First-principles data

At the scalar-relativistic r²SCAN level, an isolated system of one neutral gallium atom and one neutral hafnium atom (lowest electronic state found, positive if the Hf end is positive) shows a dipole moment (0.8 Å apart) of 4.82 D, a dipole moment (0.9 Å apart) of 4.83 D, a dipole moment (1 Å apart) of 5.64 D, a dipole moment (1.1 Å apart) of 5.55 D, a dipole moment (1.2 Å apart) of 5.38 D and a dipole moment (1.3 Å apart) of 2.87 D.
At the scalar-relativistic r²SCAN level, an isolated system of one neutral titanium atom and one neutral cesium atom (lowest electronic state found, spin-unrestricted) shows an expectation value of S² (1.3 Å apart) of 8.76, an expectation value of S² (1.4 Å apart) of 8.77, an expectation value of S² (1.5 Å apart) of 8.76, an expectation value of S² (1.6 Å apart) of 3.76, an expectation value of S² (1.8 Å apart) of 3.77 and an expectation value of S² (2 Å apart) of 3.79.
According to HSE06 ΔSCF on r²SCAN+rVV10 geometries, a surface N atom (bonded to 3 Al, and to Al of the adsorbate; 0.2 Å above the adsorbate-free surface's top heavy atom; one of 2 alike) beside reacted AlMe2Cl (split into CH3AlCl (on Al and N) and CH3 (on Al)) on bare AlN(10-10) (coverage 1.08 per nm²) (remark: its lab check passed, but had no case like this; other products may be lower) has a core-level N 1s binding energy (from the vacuum level of the adsorbate-free surface, calibrated to one measured line) of 401.32 eV and a core-level N 1s binding-energy shift (relative to the substrate's own line) of 0.20 eV.
At the scalar-relativistic r²SCAN level, an isolated system of one neutral nitrogen atom and one neutral mercury atom (lowest electronic state found, spin-unrestricted) shows a net number of unpaired spins (1.8 Å apart) of 3, a net number of unpaired spins (2 Å apart) of 3, a net number of unpaired spins (2.2 Å apart) of 3 and a net number of unpaired spins (2.4 Å apart) of 3.
At the HSE level, interstitial N in wurtzite ZnO [P63mc] (remark: this charge state isn't settled) shows a distance from the N atom to its nearest neighbour, O (charge +3) of 1.24 Å, a distance from the N atom to its nearest neighbour, O (charge +1) of 1.24 Å and a distance from the N atom to its nearest neighbour, O (charge 0) of 1.35 Å.
According to rev-vdW-DF2, the reaction NiCp2* + O* → Ni(cyclo[CCHCHCHCH])(Cp)* + OH* on Ni(111) (remark: this method puts whole depositions too far uphill) has a reaction energy (each species adsorbed separately) of -1.65 eV.
At the r²SCAN level, H_i in a-In-Ga-Zn-O (In:Ga:Zn = 2:2:1) (mean over O sites bonded to 2 Ga + 1 Zn) (remark: a learned potential made the glass; not checked against measurements) shows an energy relative to the average O site (charge +1) of 0.01 eV.
At the ωB97M-V//r²SCAN+rVV10 level, H2 adsorbed on amorphous SiO2 with 4.1 OH per nm², carrying the product of O-H* + MoOCl4 → O-MoOCl3* + HCl (1.45 nm² cell) (remark: not checked against measurements; one patch of a glass that a learned potential made; the slab has a lower form) shows a molecular adsorption energy (negative if bound) of -0.03 eV.
At the r²SCAN+rVV10 level, a surface Al atom (bonded to 4 O, and to O of the adsorbate; 1.5 Å below the adsorbate-free surface's top heavy atom) beside reacted HCHO (turned into CH3O2 (with OH from the slab, on Al)) on amorphous Al2O3 with 7.2 OH groups/nm² (coverage 0.90 per nm²) (remark: one small patch, and a learned potential made the glass; the surface is metastable, as it has a lower form; other products may be lower) shows a shortest bond length Al-O of 1.78 Å, a longest bond length Al-O of 2.15 Å and a bond length Al-O (to the adsorbate) of 1.74 Å.
At the r²SCAN level, Cr on Ge's site in α-quartz GeO2 [P3121] shows a Bader charge of the Cr atom (defect charge +2) of 2.28 e, a Bader charge of the Cr atom (defect charge +1) of 2.18 e, a Bader charge of the Cr atom (defect charge 0) of 2.07 e and a Bader charge of the Cr atom (defect charge -1) of 1.87 e.
According to ωB97M-V//ωB97X-D3(BJ), gas-phase negative ion formation via e⁻ + BF2Br → BF2 + Br⁻ (remark: not checked against measurements) has a thermochemical threshold energy at 0 K of 1.18 eV.
At the r²SCAN+rVV10 level, Ti(OiPr)4 adsorbed on amorphous HfO2 with 6.7 OH per nm² (coverage 0.42 per nm², intact) (remark: one small patch, and a learned potential made the glass) shows a shortest bond from adsorbate O to surface Hf of 2.17 Å, a shortest bond from adsorbate Ti to surface O of 2.08 Å, a shortest hydrogen bond (O-H···O, from the surface's H to the acceptor) of 1.64 Å, a largest change in Ti-O bond length on adsorption of 0.303 Å and a largest change in C-O bond length on adsorption of 0.021 Å.
At the ωB97M-V//r²SCAN+rVV10 level, BCl3 adsorbed on Si(100)-(2×1) with two Cl per dimer, one on each dimer atom (1.18 nm² cell) (remark: not checked against measurements) shows a molecular adsorption energy (negative if bound) of -0.29 eV.
According to r²SCAN-D4//ωB97X-D3(BJ), the gas-phase dissociative ionization e⁻ + 2-C4F6 → CF3CCCF2⁺ + F + 2 e⁻ (parent molecule: hexafluoro-2-butyne) has a thermochemical threshold energy at 0 K of 13.31 eV.
According to RPBE on rescaled r²SCAN geometries, a free-standing 0.44 nm diameter [2-1-10] nanowire of osmium [P6_3/mmc] (3 atoms per repeat) has a largest atomic magnetic moment of 0.57 μB, a lowest atomic magnetic moment (negative if opposed to the largest) of 0.55 μB and a net sum of the atomic magnetic moments (per 3-atom cell) of 1.67 μB.
At the GGA-PBEsol level, Zn/Zr co-substituted wurtzite AlN with cation-site fractions of 8.33% Zn and 8.33% Zr ((0001) film at -3% biaxial strain, one quasi-random Al40Zn4Zr4N48 cell, single domain) (remark: not checked against measurements) shows a piezoelectric constant e33 of 1.31 C/m², a piezoelectric constant e31 of -0.86 C/m², a piezoelectric constant e15 of -0.60 C/m² and a piezoelectric constant e31,f of a clamped film of -1.30 C/m².